Calculated properties

Calculations on tetragonal TaRhRu2 (space group I-4m2) with MACE-MPA-0 (machine-learned potential) yield a K_0 of 280 GPa.

Calculations on orthorhombic BaCa2FeO5 (space group Immm) with PET-OMat-S (machine-learned potential) yield a K_0 of 102 GPa.

With r2SCAN, we obtain for PbCd3Se2Te2 (space group Cm) a K_0 of 56 GPa.

Experiment gives Y2Si2O7 (γ, P21/c) a bulk modulus of 112 GPa (ceramic). With PBEsol, we obtain for beta-yttrium pyrosilicate a K_0 of 145 GPa.

Calculations on trigonal HfPt2S5Se (space group P3m1) with rVV10 yield a K_0 of 48 GPa.

With PBEsol, we obtain for hexagonal Ti3Ir2NiAl3 (space group P-62m) a K_0 of 183 GPa.

Calculations on tetragonal ordered TiNiGe0.5Si0.5 (space group P4mm) with PBEsol yield a K_0 of 171 GPa.

With Stillinger-Weber (force field), we obtain for Hg5SSe4 (space group I-4m2) a K_0 of 55 GPa.

With HSE06, we obtain for HfTaNb2Ge2 (space group I4mm) a K_0 of 178 GPa.

With MACE-MPA-0 (machine-learned potential), we obtain for orthorhombic Ti3Ru4Ta (space group Pmmm) a K_0 of 229 GPa.

With PBEsol, we obtain for orthorhombic ordered Ta0.5Nb1.5Ni (space group Amm2) a K_0 of 204 GPa.

With PBEsol, we obtain for monoclinic Pb3WO6 (space group C2/m) a K_0 of 86 GPa.

With MACE-MPA-0 (machine-learned potential), we obtain for orthorhombic TaW4Ti (space group Cmm2) a K_0 of 227 GPa.

Calculations on tetragonal Ca2PdH4 (space group I4/mmm) with MACE-MPA-0 (machine-learned potential) yield a K_0 of 45 GPa.

Calculations on trigonal Zr3C2N (space group P-3m1) with MACE-MPA-0 (machine-learned potential) yield a K_0 of 264 GPa.

Calculations on monoclinic BaSb (space group C2/m) with PBEsol yield a K_0 of 31 GPa.